Formula; Case; Method; Shortest C–Rh interatomic distance [angstrom]; Bader charge on the carbon solute [e]; Segregation-induced normal expansion of the grain boundary, relative to the undecorated boundary [angstrom]
C at the symmetric Σ9 (221)[11̄0] tilt GB in Rh (fcc); interstitial solute, areal density 2.31 nm⁻²; DFT-r2SCAN; 1.98; -0.50; 0.10